Calculated properties

With r²SCAN, we obtain for Be₃₅CoSe₃₆ [#1] an enthalpy of formation of -0.82 eV atom⁻¹. Calculations on SrPtIn2 [Cmcm] with r²SCAN yield a G of 30 GPa and an E of 77 GPa. With r²SCAN, we obtain for NbVC₂ [#166] a G of 214 GPa and an E of 515 GPa. With r²SCAN, we obtain for SrCu₄Au₈ [#139] a D_calc of 14.40 g/cm3, an energy above the lowest-energy combination of other phases of 5 meV atom⁻¹, a crystal binding energy relative to isolated atoms of 3.69 eV atom⁻¹ and a total DOS at the Fermi energy of 0.25 per eV per atom. Calculations on Ca₄Sb₂Te [#227] with r²SCAN+rVV10 yield a D_calc of 3.17 g/cm3, an energy above the lowest-energy combination of other phases of 181 meV atom⁻¹ and a crystal binding energy relative to isolated atoms of 3.68 eV atom⁻¹. With r²SCANh, we obtain for Si₁₉Te₈ [#161] a calculated smallest direct gap of 1.59 eV, a D_calc of 4.43 g/cm3 and an energy above the lowest-energy combination of other phases of 112 meV atom⁻¹. With r²SCAN+rVV10, we obtain for the point defect V_Se (q = 0) in Rb₂Hg₃Se₄ [#72] a change in net spin moment caused by a single vacancy of 0.00 μB. Calculations on MnSb₃C₈N₈H₂₀F₂₄ [#1] with r²SCAN+rVV10 yield a mean atomic volume of 10.4 Å^3/atom.